Computed values

Task: estimate the r²SCAN+rVV10 result for the reaction Si-O + HBr → Si-Br + H-O of one molecule with one Si-O bond in amorphous SiO2 with one OH group to six Si (modelled as Si36O75H6) (at one 1.61 Å bond picked as typical, with the attacked Si bonded to 4 O, and the leaving O to 2 Si at an angle of 170° to the bond, at the transition state) (remark: the glass is a bond-switching model; the attacked bond doesn't fully break; a higher saddle may lie on the way).
Answer: distance from the attacked Si to the leaving O 1.81 Å, distance from the attacked Si to the molecule's Br 2.86 Å, distance from the molecule's Br to the transferred H 3.64 Å and distance from the leaving O to the transferred H 0.99 Å